* LiNGeO (space group R-3): vdW-DF3-opt2 harmonic average of the effective mass of holes over crystal directions 1.466 m_0
* ZnGaAlSe2TeS (space group No. 1): PET-OMAD-S+D3(BJ) (machine-learned potential) lowest q = 0 optical phonon frequency ν_opt (minus sign if imaginary) -50.75 1/cm
* Cu2CoPbSe4 (space group No. 121): HSEsol net magnetic moment μ 0.3 μB/atom
* Sr2ZnO3 (space group P-3m1): DFT-r2SCAN electron effective mass m* 0.36 m_0